Simulation summary

compound  symmetry  system  method  remark  mean absolute local magnetic moment [μB]  largest local magnetic moment magnitude [μB]
Ni3Al  Pm-3m  antisite disorder, long-range order parameter 0.74, where 1 is ordered and 0 random, begun with parallel moments  PBEsol  any ferromagnetism of this host is weak, and may not be real  0.13  0.55